Calculated properties

formula	system	method	remark	result
gaseous CoCp(CO)	name: carbonyl(cyclopentadienyl)cobalt	ωB97M-V without VV10//ωB97X-D3(BJ)	-	dipole moment 0.94 D
atomic O adsorbed on bare GaAs(110)	coverage 0.74 per nm²	HSE06-D3//r2SCAN+rVV10	the same calculation in r2SCAN+rVV10 missed its lab check; a bond of the surface opens	adsorption energy (negative if bound) -4.15 eV; adsorption energy (against half a free O2 molecule) -1.43 eV
the aqueous cleavage of the Si-O bond of Si(OH)2F-OSiH3 (a cluster model of SiO2) by water (helped by acetic acid)	3 further explicit waters, etchant at 1 mol/L, associative path	ωB97M-V/C-PCM//B3LYP-D4	this method missed its lab check; the change with temperature is unreliable	log10 of the Eyring rate per bond in s⁻¹ (80 °C, 1 mol/L of etchant) 2.1
InGaZnO4 (amorphous)	Ga atom (bonded to 5 O; 3.99 Å from the defect) at an O vacancy holding one H (charge -1; as H on metal; the missing O was bonded to 1 In, 1 Ga and 1 Zn; nearest metals In at 1.8 Å, Zn at 1.9 Å, Ga at 2.1 Å, In at 2.7 Å and In at 3.5 Å)	r²SCAN	not checked against measurements; a learned potential made the glass; it may ionize in a larger cell; metals trap two of the electrons, and in HSE06 such forms are almost never as stable as charge +1; without the cell's charged background, about 0.2 eV higher per unit of positive charge; with the core hole its sign may differ	initial-state Ga 1s binding-energy shift (relative to its element's mean in the defect-free film) 0.13 eV; initial-state Ga 1s binding-energy shift (relative to the same atom without the defect) 0.02 eV